[r2SCAN ΔSCF on HSE06 geometries] Al0.25Ga0.75N with SiO2 films on its polar faces, Al atom (bonded to 4 N at 1.89 to 1.92 Å; 5.6 Å from the defect's centre; 3.9 Å into the Al0.25Ga0.75N from the interface at the N face (000-1) of Al0.25Ga0.75N) at interstitial H (charge +1; 5.1 Å into the Al0.25Ga0.75N from the interface at the N face (000-1) of Al0.25Ga0.75N) in a stack (remark: atoms' shifts narrowly missed their lab check; one small model of the interface; the frozen core made Al's shifts 12% off in test molecules; not converged with the cell's size): Al 2p core-level shift relative to the same atom in the defect-free structure = 0.14 eV
[optB86b-vdW on r2SCAN geometries] rhodium silicide [Pnma], vacancy-mediated migration of Pt, substitutional on the Rh site, paired with a Rh vacancy, b < a < c setting (remark: not checked against measurements): Eb(solute–vacancy), with Eb > 0 for attraction = 0.17 eV
[RPBE] cobalt [P6_3/mmc], bound vacancy–carbon pair, ferromagnetic, C with 5 Co neighbors (remark: not checked against measurements): vacancy trapping energy of interstitial carbon neglecting zero-point energy (positive when trapping is favorable) = 0.24 eV, binding energy Eb between the vacancy and the C interstitial (zero-point vibrations included, positive if binding is favourable) = 0.26 eV
[optB88-vdW//rev-vdW-DF2] loss of one H atom from adsorbed (CH3)2NNH2 to the Pt(111) surface, leaving CH3N(CH3)NH* and H* (remark: the same calculation in rev-vdW-DF2 missed its lab check): Ea from the adsorbed reactant = 0.92 eV, TS energy vs. gas-phase reactant = -0.84 eV